With r2SCAN, we obtain for Hf2N2O (I4/mmm, no. 139) an elastic constant C33 of 287.9 GPa, an elastic constant C44 of 22.54 GPa, a Poisson's ratio (Hill) of 0.378, a polycrystalline longitudinal elastic wave velocity vl of 5.499 km s⁻¹, a transverse sound velocity vt of the polycrystalline aggregate of 2.435 km s⁻¹ and a Debye characteristic temperature from elastic data of 317.3 K. With r2SCAN+SOC, we obtain for AlZnIr2 (P4/mmm, no. 123) a formation energy of -0.6 eV atom⁻¹. With MS2, we obtain for Cu4CdCa (F-43m, no. 216) (remark: doubtful: it includes the strain energy of another functional's geometry) a formation energy of -0.1 eV atom⁻¹. Calculations on AgCdYCa (F-43m, no. 216) with rev-vdW-DF2 yield a volume per atom of 25 Å³ per atom. Calculations on AgInTeSe (I212121) with HSE06 yield an energy of mixing ΔE_mix (reference states: AgInTe2 and AgInSe2, both in space group I-42d) of 12.07 meV per atom. Calculations on VTi2Si2Ge (Cmmm, no. 65) with SG4 yield a mean density of states in a window of roughly ±0.2 eV centred on EF of 0.601 states/eV per atom. Calculations on TaTi2Sb (P4/mmm, no. 123) with LDA yield a formation energy of -0.4 eV atom⁻¹. Calculations on Cd6S2Te3Se (P1) with LDA yield a direction-averaged hole mass mh (harmonic mean) of 0.173 m0.